First-principles data

C in an interstitial position in monoclinic HfO2 (charge +3, spin 1/2, about C1 symmetry, nucleus: Hf with 7 O at 2.01 to 2.33 Å, 4.52 Å from the atom with the most spin) was studied in DD-PBE0 on HSE06 geometries (remark: this charge is never the stable one; the isotropic part lacks core polarization), where its isotropic component of the ¹⁷⁷Hf hyperfine tensor equals 12.5 MHz and its dipolar ¹⁷⁷Hf hyperfine coupling constant T (A∥ = a_iso + 2T) equals 0.97 MHz.
Within DD-PBE0 on HSE06 geometries, Cu replacing Hf in ordered Hf0.5Zr0.5O2 (space group Pc) (polar orthorhombic phase, Hf and Zr in alternate (001) planes, charge +2, spin 3/2, about C1 symmetry, nucleus: Hf with 7 O at 2.04 to 2.21 Å, 3.64 Å from the atom with the most spin) (remark: hardly checked against measurements for such a metal; a lower, rearranged state exists; the isotropic part lacks core polarization) is found to have an isotropic component of the ¹⁷⁷Hf hyperfine tensor of -8.75 MHz and a dipolar ¹⁷⁷Hf hyperfine coupling constant T (A∥ = a_iso + 2T) of 0.18 MHz.